Relaxed structures from a DFT study of a Si vacancy near the interface of Al2O3 on Si(001)

They can include metastable forms and reference structures, such as a clean host or a free molecule. Learned potentials proposed many of the starting structures, and made any amorphous part.

A periodic cell (Al54H4O93Si103, charge -3, net moment 1 μB), relaxed in r2SCAN:
254
Lattice="10.8885 0 0 0 10.8885 0 0.0498 0.3116 31.9149" pbc="T T T"
O 4.057 7.09 0.092
Si 0.249 5.297 0.526
Si 6.008 10.432 0.511
Si 8.374 2.58 0.57
Si 5.122 5.918 0.553
Si 10.7 0.437 0.711
Si 2.565 3.201 0.7
Si 3.06 8.245 0.719
Si 7.736 8.766 0.655
Si 1.393 6.96 1.812
Si 6.874 1.337 1.856
Si 9.576 4.17 1.885
Si 6.816 6.971 1.864
Si 9.498 9.697 1.9
Si 1.441 1.555 1.97
Si 4.109 4.343 1.993
Si 4.312 9.68 2.014
Si 5.522 2.841 3.174
Si 8.216 5.591 3.197
Si 0.044 8.312 3.187
Si 2.85 0.159 3.265
Si 0.014 2.859 3.345
Si 2.714 5.66 3.331
Si 8.214 0.141 3.374
Si 5.547 8.272 3.395
Si 4.157 1.554 4.634
Si 6.874 4.203 4.583
Si 9.581 6.956 4.595
Si 1.413 9.677 4.579
Si 9.572 1.502 4.714
Si 1.393 4.255 4.673
Si 4.114 6.961 4.703
Si 6.886 9.645 4.737
Si 0.112 0.166 6.01
Si 5.505 0.176 6.026
Si 2.735 2.849 6.018
Si 8.256 2.929 6.042
Si 5.493 5.55 5.984
Si 10.891 5.58 6.023
Si 2.745 8.335 6.014
Si 8.265 8.293 6.046
Si 6.898 1.527 7.385
Si 1.244 1.669 7.437
Si 4.1 4.232 7.356
Si 1.409 6.936 7.371
Si 6.882 6.897 7.363
Si 4.097 9.711 7.371
Si 9.615 9.708 7.369
Si 9.765 4.084 7.462
Si 2.685 0.218 8.688
Si 5.483 2.886 8.699
Si 8.295 5.515 8.697
Si 0.06 8.327 8.714
Si 5.492 8.305 8.709
Si 8.332 0.234 8.772
Si 2.689 5.503 8.767
Si 1.138 3.989 9.815
Si 9.816 1.732 9.918
Si 4.096 1.53 10.039
Si 4.113 6.912 10.033
Si 6.9 9.699 10.006
Si 6.883 4.213 10.069
Si 9.587 6.958 10.059
Si 1.387 9.704 10.095
Si 5.53 0.186 11.342
Si 2.669 2.906 11.305
Si 0.102 5.547 11.302
Si 10.87 0.198 11.418
Si 8.251 2.805 11.377
Si 5.533 5.601 11.417
Si 2.76 8.29 11.398
Si 8.218 8.327 11.419
Si 4.138 4.154 12.649
Si 4.186 9.689 12.648
Si 9.545 4.294 12.668
Si 1.366 6.914 12.745
Si 1.409 1.521 12.766
Si 6.858 1.499 12.803
Si 6.904 6.963 12.828
Si 9.541 9.693 12.826
Si 10.846 2.944 14.028
Si 2.828 5.521 13.975
Si 2.852 10.995 14.038
Si 5.456 2.86 14.132
Si 10.877 8.27 14.146
Si 5.525 8.418 14.083
Si 8.281 5.566 14.205
Si 8.156 0.147 14.257
Si 1.444 4.202 15.341
Si 4.147 6.967 15.251
Si 1.438 9.665 15.354
Si 4.109 1.473 15.539
Si 9.506 1.661 15.514
Si 6.827 4.193 15.52
Si 9.594 6.94 15.68
Si 6.771 9.674 15.703
Si 0.487 0.619 16.394
Si 2.174 2.299 16.543
Si 5.687 5.899 16.633
Si 2.665 8.128 16.608
Si 0.516 5.804 16.742
Si 7.957 2.733 17.026
Si 7.962 8.089 17.028
Si 5.59 0.424 17.067
O 1.577 7.005 17.212
O 6.837 6.895 17.342
O 6.962 1.383 17.52
H 0.207 0.367 17.848
H 4.885 5.367 17.756
O 3.575 8.723 17.804
O 2.188 2.369 18.228
O 0.426 5.034 18.208
O 8.489 8.741 18.423
O 8.269 3.332 18.487
O 5.2 0.374 18.74
Al 1.599 0.854 19.234
Al 1.083 3.625 19.216
O 1.506 10.025 19.314
Al 7.011 0.896 19.38
Al 3.709 8.286 19.454
O 8.776 0.611 19.61
O 2.523 4.679 19.573
O 5.411 7.628 19.619
O 0.348 2.062 19.694
Al 1.163 6.052 19.704
O 5.454 4.685 19.84
O 7.926 5.619 19.86
Al 8.638 9.645 19.933
Al 6.265 6.172 19.993
O 2.245 7.474 20.031
Al 7.606 3.78 20.124
O 10.689 7.207 20.088
O 6.576 2.285 20.332
Al 4.432 0.217 20.399
Al 0.853 8.775 20.36
O 6.905 10.183 20.357
O 2.884 1.057 20.486
Al 9.828 1.614 20.617
Al 3.919 4.425 20.556
O 0.315 4.681 20.581
Al 9.118 6.644 20.69
O 4.271 9.412 20.712
O 10.161 9.621 20.818
Al 6.011 8.724 20.973
O 8.073 8.109 21.097
O 9.065 3.147 21.162
O 4.131 3.038 21.627
O 6.114 6.603 21.776
O 5.202 0.735 21.935
O 10.597 0.937 22.047
Al 2.816 1.891 22.044
O 3.413 5.491 21.994
Al 5.847 2.497 22.064
O 6.925 4.051 22.065
Al 10.429 4.442 22.124
O 1.371 9.21 22.125
O 9.086 5.703 22.228
O 1.527 3.096 22.382
Al 10.639 10.04 22.518
Al 4.657 6.462 22.738
O 6.203 9.132 22.748
O 7.364 1.664 22.913
Al 8.209 8.439 22.89
Al 6.659 10.928 22.895
Al 8.324 3.117 22.963
Al 2.175 4.635 22.956
O 0.721 5.596 23.063
Al 7.221 5.575 23.087
O 9.995 8.3 23.192
O 2.181 0.883 23.332
O 3.979 7.954 23.266
O 8.343 10.212 23.255
O 10.07 3.179 23.44
Al 2.426 8.764 23.412
Al 0.434 1.824 23.495
Al 10.905 6.982 23.948
O 5.294 2.729 23.976
O 5.483 5.572 23.986
O 7.65 7.147 23.961
O 10.747 10.817 24.248
O 7.953 4.349 24.307
Al 4.981 9.174 24.277
O 2.995 4.115 24.409
O 5.729 10.827 24.503
O 1.465 7.835 24.577
Al 4.747 4.206 24.705
O 3.2 9.75 24.732
Al 9.129 10.489 24.837
Al 2.14 0.45 25.091
Al 5.074 1.423 25.099
O 1.044 2.067 25.286
O 10.243 6.158 25.36
Al 8.87 5.054 25.596
Al 7.397 7.674 25.65
O 5.707 8.283 25.648
O 3.444 1.576 25.715
O 8.541 9.051 25.699
Al 2.31 3.179 25.858
O 8.547 0.619 26.178
Al 2.004 8.442 26.198
O 7.714 6.088 26.444
O 1.432 10.224 26.44
O 4.478 4.342 26.484
O 1.846 4.938 26.495
O 5.874 2.023 26.571
O 9.874 4.212 26.81
O 3.469 7.434 26.768
Al 0.286 5.739 26.913
Al 3.371 5.697 27.073
Al 7.355 1.379 27.186
O 0.801 7.52 27.174
Al 5.182 8.105 27.421
Al 8.22 9.753 27.365
Al 4.716 2.868 27.687
O 7.254 8.28 27.677
O 2.718 2.916 27.755
Al 0.413 10.849 27.769
O 9.928 9.715 27.946
Al 9.683 2.972 28.007
O 7.965 2.655 28.183
Al 7.617 6.58 28.173
O 7.049 10.887 28.212
O 10.608 1.504 28.343
O 5.653 6.54 28.266
O 4.69 9.436 28.362
O 9.447 6.869 28.506
Al 10.64 8.127 28.474
O 0.536 5.222 28.672
O 4.423 1.355 28.768
O 3.313 5.282 28.859
O 1.807 10.933 28.936
Al 2.693 1.542 28.959
O 5.599 3.784 28.953
Al 1.907 4.195 28.98
Al 5.45 10.754 29.138
O 7.967 5.221 29.29
Al 5.002 5.407 29.438
Al 7.279 3.639 29.548
Al 9.823 5.404 29.626
O 9.927 3.52 29.678
O 1.635 2.665 29.915
O 0.574 8.596 29.855
Al 10.833 2.064 30.229
Al 1.409 9.94 30.399
O 5.711 10.924 30.84
O 0.397 0.414 31.041
O 5.55 5.556 31.039
O 7.559 3.15 31.15
O 10.317 6.029 31.151
H 8.192 8.705 31.173
H 3.435 2.899 31.523
O 2.662 9.588 31.466
O 9.802 1.99 31.867
O 1.507 4.555 31.892

A periodic cell (Al54H4O93Si103, charge -2), relaxed in r2SCAN:
254
Lattice="10.8885 0 0 0 10.8885 0 0.0498 0.3116 31.9149" pbc="T T T"
O 1.402 4.194 0.039
O 3.988 7.046 0.139
Si 5.964 10.398 0.524
Si 8.316 2.542 0.584
Si 0.197 5.255 0.557
Si 5.063 5.877 0.576
Si 10.654 0.393 0.722
Si 2.513 3.149 0.733
Si 7.694 8.729 0.673
Si 2.998 8.205 0.765
Si 6.8 1.31 1.886
Si 9.523 4.123 1.904
Si 1.337 6.906 1.861
Si 6.767 6.934 1.873
Si 9.461 9.636 1.929
Si 1.381 1.511 1.997
Si 4.047 4.299 2.027
Si 4.271 9.646 2.03
Si 5.424 2.793 3.231
Si 8.158 5.543 3.202
Si 2.792 0.11 3.276
Si 10.872 8.229 3.25
Si 8.176 0.111 3.374
Si 10.85 2.818 3.368
Si 2.648 5.599 3.38
Si 5.501 8.232 3.404
Si 6.801 4.179 4.582
Si 1.378 9.619 4.59
Si 4.039 1.498 4.701
Si 9.527 1.466 4.736
Si 1.32 4.186 4.737
Si 9.519 6.844 4.662
Si 4.064 6.919 4.707
Si 6.85 9.613 4.723
Si 0.057 0.085 6.003
Si 5.455 0.126 6.012
Si 8.151 2.88 6.02
Si 5.434 5.521 5.995
Si 8.211 8.249 6.033
Si 2.707 8.28 6.029
Si 2.606 2.789 6.139
Si 10.824 5.45 6.144
Si 6.811 6.908 7.348
Si 9.566 9.648 7.347
Si 6.835 1.479 7.362
Si 4.06 4.183 7.372
Si 1.355 6.892 7.389
Si 4.1 9.647 7.357
Si 1.167 1.437 7.588
Si 9.507 4 7.59
Si 2.76 0.122 8.707
Si 8.43 0.336 8.69
Si 5.485 2.88 8.704
Si 8.193 5.592 8.704
Si 0.054 8.331 8.717
Si 5.512 8.33 8.71
Si 2.677 5.489 8.761
Si 10.24 2.171 9.379
Si 4.122 1.518 10.038
Si 1.215 4.038 10.024
Si 4.124 6.922 10.05
Si 9.582 6.976 10.049
Si 6.982 9.774 9.967
Si 6.854 4.254 10.072
Si 1.425 9.676 10.099
Si 0.102 0.378 11.23
Si 8.427 2.922 11.189
Si 5.603 0.224 11.323
Si 2.769 2.898 11.383
Si 0.102 5.629 11.362
Si 5.56 5.65 11.433
Si 2.81 8.315 11.413
Si 8.266 8.393 11.396
Si 4.251 9.731 12.634
Si 7.004 1.575 12.677
Si 4.205 4.213 12.681
Si 9.563 4.34 12.676
Si 9.624 9.836 12.693
Si 1.457 1.537 12.777
Si 1.425 6.971 12.761
Si 6.953 7.024 12.814
Si 2.92 0.142 14.032
Si 10.885 2.98 14.009
Si 2.864 5.558 13.996
Si 5.575 2.901 14.082
Si 0.039 8.382 14.075
Si 5.574 8.46 14.073
Si 8.229 0.214 14.185
Si 8.322 5.631 14.201
Si 4.2 7.009 15.245
Si 1.473 4.232 15.335
Si 1.502 9.706 15.333
Si 4.185 1.53 15.502
Si 9.558 1.697 15.493
Si 6.89 4.242 15.516
Si 9.654 7.032 15.623
Si 6.837 9.742 15.65
Si 0.544 0.655 16.361
Si 2.229 2.336 16.523
Si 5.747 5.952 16.624
Si 2.712 8.165 16.596
Si 0.552 5.851 16.72
Si 5.643 0.472 17.04
Si 8.013 2.763 17.019
Si 8.025 8.16 16.986
O 1.622 7.04 17.17
O 6.898 6.972 17.274
O 7.014 1.419 17.501
H 0.257 0.394 17.81
H 4.971 5.429 17.767
O 3.606 8.756 17.801
O 2.205 2.395 18.204
O 0.444 5.082 18.183
O 8.543 8.793 18.387
O 8.327 3.357 18.477
O 5.235 0.403 18.702
Al 1.62 0.873 19.222
Al 1.079 3.649 19.201
O 1.497 10.048 19.301
Al 7.045 0.913 19.367
Al 3.733 8.287 19.447
O 8.806 0.629 19.598
O 2.514 4.693 19.579
O 5.434 7.622 19.62
O 0.37 2.077 19.684
Al 1.166 6.069 19.713
O 5.434 4.696 19.833
O 7.928 5.623 19.855
Al 8.662 9.662 19.918
Al 6.265 6.161 20.031
O 2.256 7.491 20.011
Al 7.65 3.784 20.122
O 10.696 7.225 20.087
O 6.602 2.303 20.31
O 6.927 10.196 20.317
Al 4.461 0.238 20.371
Al 0.862 8.794 20.355
O 2.909 1.072 20.465
Al 9.856 1.618 20.617
Al 3.911 4.433 20.563
O 0.292 4.696 20.555
Al 9.125 6.65 20.689
O 4.297 9.433 20.679
O 10.169 9.633 20.822
Al 6.034 8.749 20.948
O 8.074 8.117 21.081
O 9.088 3.149 21.161
O 4.142 3.043 21.626
O 6.125 6.587 21.796
O 5.229 0.743 21.91
Al 2.824 1.897 22.032
O 3.414 5.497 22.001
O 10.609 0.94 22.053
Al 5.862 2.504 22.051
O 6.941 4.051 22.058
Al 10.433 4.446 22.114
O 1.379 9.21 22.122
O 9.09 5.707 22.224
O 1.533 3.108 22.364
Al 10.648 10.038 22.524
Al 4.663 6.461 22.749
O 6.214 9.138 22.727
O 7.375 1.668 22.907
Al 8.205 8.442 22.884
Al 6.668 10.934 22.9
Al 8.335 3.119 22.967
Al 2.177 4.64 22.962
O 0.722 5.6 23.05
Al 7.223 5.574 23.09
O 9.994 8.297 23.186
O 2.185 0.896 23.324
O 3.984 7.959 23.259
O 8.347 10.212 23.267
O 10.08 3.189 23.438
Al 2.423 8.753 23.415
Al 0.447 1.84 23.488
Al 10.897 6.976 23.947
O 5.295 2.725 23.975
O 5.482 5.567 23.999
O 7.651 7.148 23.959
O 7.954 4.345 24.306
Al 4.979 9.174 24.273
O 10.764 10.795 24.256
O 2.989 4.116 24.417
O 5.724 10.825 24.493
O 1.461 7.825 24.581
Al 4.745 4.198 24.709
O 3.192 9.749 24.726
Al 9.142 10.471 24.848
Al 2.124 0.438 25.082
Al 5.064 1.417 25.094
O 1.036 2.061 25.281
O 10.245 6.141 25.361
Al 8.866 5.045 25.6
Al 7.393 7.667 25.649
O 5.703 8.283 25.647
O 3.434 1.566 25.707
O 8.548 9.034 25.711
Al 2.31 3.161 25.856
O 8.546 0.598 26.19
Al 1.993 8.428 26.205
O 7.708 6.081 26.447
O 4.471 4.322 26.49
O 1.838 4.91 26.526
O 1.43 10.212 26.451
O 5.863 2 26.575
O 9.86 4.2 26.821
O 3.463 7.42 26.766
Al 0.275 5.723 26.92
Al 3.37 5.684 27.075
Al 7.346 1.358 27.189
O 0.791 7.502 27.184
Al 5.178 8.093 27.423
Al 8.214 9.738 27.372
Al 4.707 2.845 27.691
O 7.24 8.267 27.683
O 2.71 2.884 27.755
Al 0.404 10.834 27.775
Al 9.669 2.958 28.015
O 9.922 9.701 27.961
O 7.952 2.636 28.188
Al 7.603 6.564 28.178
O 7.04 10.871 28.224
O 5.641 6.523 28.276
O 10.6 1.492 28.352
O 4.676 9.415 28.374
O 9.429 6.856 28.525
Al 10.627 8.109 28.483
O 0.509 5.199 28.684
O 4.412 1.335 28.781
Al 1.893 4.17 28.935
O 3.299 5.261 28.858
Al 2.682 1.522 28.97
O 5.586 3.764 28.96
O 1.79 10.913 28.96
Al 5.439 10.735 29.142
O 7.947 5.204 29.303
Al 4.985 5.385 29.442
Al 7.266 3.617 29.551
Al 9.803 5.387 29.638
O 9.896 3.494 29.701
O 1.618 2.658 29.915
O 0.551 8.567 29.876
Al 10.817 2.045 30.233
Al 1.379 9.916 30.413
O 5.677 10.889 30.855
O 0.367 0.398 31.056
O 5.488 5.525 31.061
O 7.515 3.126 31.163
O 10.283 5.996 31.177
H 8.157 8.669 31.195
O 2.589 9.556 31.529
H 3.382 2.84 31.563
O 9.732 1.93 31.9

A periodic cell (Al54H4O93Si103, charge -2), relaxed in r2SCAN:
254
Lattice="10.8885 0 0 0 10.8885 0 0.0498 0.3116 31.9149" pbc="T T T"
O 1.43 4.299 0.028
O 4.007 7.131 0.131
Si 0.212 5.346 0.549
Si 5.962 10.472 0.526
Si 8.332 2.607 0.584
Si 5.08 5.957 0.559
Si 10.666 0.468 0.722
Si 2.531 3.243 0.726
Si 7.698 8.809 0.663
Si 3.015 8.292 0.751
Si 6.805 1.382 1.885
Si 9.545 4.196 1.889
Si 1.346 7.029 1.857
Si 6.776 7.011 1.86
Si 9.455 9.734 1.915
Si 1.403 1.591 1.984
Si 4.076 4.388 2.013
Si 4.266 9.732 2.045
Si 5.43 2.872 3.23
Si 8.181 5.625 3.172
Si 0.013 8.409 3.248
Si 2.799 0.211 3.307
Si 2.681 5.711 3.339
Si 8.163 0.173 3.376
Si 10.868 2.892 3.358
Si 5.511 8.31 3.397
Si 6.825 4.256 4.555
Si 9.53 7.002 4.571
Si 9.534 1.515 4.711
Si 4.02 1.617 4.737
Si 1.38 4.288 4.67
Si 4.071 7.021 4.709
Si 6.83 9.685 4.745
Si 1.346 9.823 4.692
Si 5.431 0.209 6.031
Si 8.184 2.937 5.974
Si 5.473 5.597 5.957
Si 10.873 5.634 5.964
Si 8.225 8.315 6.024
Si 2.707 8.405 6.021
Si 0.064 0.371 6.191
Si 2.55 2.896 6.182
Si 9.773 4.047 7.304
Si 4.125 4.236 7.305
Si 6.876 6.904 7.338
Si 1.398 6.956 7.346
Si 9.614 9.691 7.325
Si 6.87 1.53 7.36
Si 4.001 9.803 7.402
Si 0.78 2.171 8.012
Si 8.325 5.478 8.644
Si 8.269 0.142 8.699
Si 2.554 0.35 8.747
Si 5.477 2.878 8.687
Si 2.795 5.57 8.688
Si 0.069 8.332 8.701
Si 5.468 8.33 8.677
Si 1.442 3.98 9.798
Si 9.825 1.486 9.87
Si 4.154 1.468 10.041
Si 6.925 4.178 10.023
Si 4.176 6.91 10.046
Si 9.623 6.907 10.007
Si 6.909 9.635 10.015
Si 1.439 9.655 10.098
Si 0.132 5.454 11.215
Si 5.578 0.134 11.346
Si 8.332 2.773 11.296
Si 2.798 2.836 11.358
Si 5.601 5.566 11.399
Si 2.808 8.249 11.401
Si 8.261 8.26 11.395
Si 0.043 10.985 11.446
Si 9.602 4.235 12.63
Si 4.221 4.142 12.668
Si 1.418 6.828 12.69
Si 4.226 9.651 12.654
Si 6.938 1.448 12.758
Si 1.444 1.483 12.765
Si 6.947 6.926 12.822
Si 9.56 9.627 12.823
Si 10.885 2.902 14.022
Si 2.874 5.48 13.977
Si 2.893 10.959 14.032
Si 5.534 2.817 14.107
Si 0.034 8.196 14.102
Si 5.567 8.38 14.083
Si 8.335 5.523 14.169
Si 8.198 10.991 14.25
Si 4.188 6.93 15.25
Si 1.482 4.159 15.334
Si 1.475 9.612 15.318
Si 4.153 1.447 15.518
Si 9.546 1.617 15.506
Si 6.891 4.157 15.494
Si 9.636 6.9 15.652
Si 6.803 9.648 15.699
Si 0.524 0.562 16.372
Si 2.207 2.257 16.536
Si 5.741 5.855 16.613
Si 2.701 8.095 16.596
Si 0.551 5.769 16.729
Si 7.995 2.697 17.021
Si 8.005 8.063 17.01
Si 5.617 0.401 17.065
O 1.608 6.974 17.178
O 6.882 6.867 17.3
O 6.989 1.358 17.506
H 4.964 5.289 17.735
H 0.234 0.299 17.818
O 3.596 8.704 17.79
O 2.205 2.336 18.213
O 0.441 5.012 18.192
O 8.536 8.712 18.4
O 8.298 3.317 18.47
O 5.206 0.367 18.721
Al 1.617 0.833 19.243
Al 1.086 3.605 19.214
O 1.521 10.005 19.302
Al 7.029 0.878 19.381
Al 3.728 8.263 19.444
O 8.792 0.595 19.598
O 2.523 4.655 19.573
O 5.432 7.606 19.6
O 0.357 2.038 19.673
Al 1.171 6.031 19.714
O 5.441 4.677 19.833
O 7.931 5.6 19.853
Al 8.655 9.622 19.916
Al 6.268 6.148 20.011
O 2.258 7.454 20.012
Al 7.636 3.761 20.12
O 10.7 7.188 20.086
O 6.592 2.277 20.315
O 6.917 10.154 20.309
Al 4.444 0.202 20.393
Al 0.866 8.759 20.357
O 2.896 1.042 20.49
Al 9.842 1.594 20.612
Al 3.917 4.412 20.563
O 0.308 4.66 20.567
Al 9.126 6.626 20.689
O 4.288 9.396 20.694
O 10.174 9.608 20.806
Al 6.027 8.709 20.959
O 8.082 8.095 21.086
O 9.077 3.126 21.154
O 4.139 3.022 21.626
O 6.115 6.597 21.778
O 5.228 0.721 21.916
O 10.616 0.922 22.038
Al 2.818 1.884 22.046
O 3.415 5.482 21.995
Al 5.857 2.488 22.057
O 6.935 4.042 22.056
Al 10.441 4.427 22.124
O 1.38 9.197 22.119
O 9.092 5.685 22.223
O 1.531 3.093 22.375
Al 10.645 10.026 22.513
Al 4.658 6.456 22.741
O 6.214 9.128 22.735
O 7.37 1.658 22.911
Al 8.21 8.434 22.885
Al 6.666 10.922 22.905
Al 8.33 3.11 22.965
Al 2.178 4.629 22.963
O 0.724 5.591 23.055
Al 7.224 5.566 23.09
O 9.998 8.293 23.181
O 2.187 0.877 23.335
O 3.982 7.952 23.261
O 8.349 10.207 23.252
O 10.075 3.165 23.435
Al 2.427 8.758 23.416
Al 0.435 1.807 23.499
Al 10.906 6.977 23.946
O 5.297 2.722 23.974
O 5.487 5.561 23.984
O 7.655 7.14 23.957
O 10.748 10.814 24.243
O 7.958 4.343 24.306
Al 4.981 9.169 24.275
O 2.995 4.113 24.416
O 5.726 10.823 24.498
O 1.463 7.833 24.579
Al 4.749 4.198 24.708
O 3.199 9.745 24.735
Al 9.13 10.485 24.839
Al 2.146 0.448 25.097
Al 5.076 1.42 25.103
O 1.045 2.061 25.286
O 10.244 6.156 25.358
Al 8.868 5.057 25.597
Al 7.397 7.674 25.646
O 5.707 8.281 25.643
O 3.446 1.576 25.717
O 8.545 9.048 25.699
Al 2.308 3.175 25.862
O 8.538 0.613 26.181
Al 2 8.446 26.202
O 7.712 6.091 26.445
O 1.432 10.23 26.447
O 4.477 4.341 26.486
O 1.842 4.935 26.51
O 5.872 2.023 26.576
O 9.87 4.219 26.814
O 3.466 7.44 26.765
Al 0.28 5.746 26.916
Al 3.374 5.703 27.069
Al 7.354 1.381 27.193
O 0.795 7.526 27.179
Al 5.181 8.113 27.42
Al 8.216 9.758 27.365
Al 4.714 2.871 27.692
O 7.245 8.288 27.675
O 2.709 2.914 27.756
Al 0.406 10.865 27.769
O 9.925 9.727 27.947
Al 9.673 2.988 28.015
O 7.957 2.663 28.187
Al 7.608 6.589 28.174
O 7.046 10.893 28.225
O 5.647 6.545 28.263
O 10.6 1.522 28.35
O 4.686 9.442 28.365
O 9.436 6.885 28.514
Al 10.635 8.139 28.478
O 0.519 5.231 28.679
O 4.414 1.364 28.776
Al 1.898 4.203 28.949
O 3.305 5.289 28.853
Al 2.684 1.556 28.973
O 5.591 3.793 28.962
O 1.789 10.952 28.951
Al 5.441 10.763 29.142
O 7.954 5.235 29.299
Al 4.99 5.418 29.437
Al 7.272 3.649 29.549
Al 9.811 5.424 29.635
O 9.904 3.534 29.693
O 1.624 2.692 29.923
O 0.559 8.61 29.868
Al 10.819 2.085 30.233
Al 1.379 9.964 30.41
O 5.675 10.94 30.853
O 5.502 5.599 31.046
O 0.364 0.442 31.055
O 7.522 3.172 31.162
O 10.292 6.06 31.162
H 8.15 8.753 31.181
H 3.402 2.947 31.548
O 2.618 9.636 31.502
O 9.757 2.009 31.891
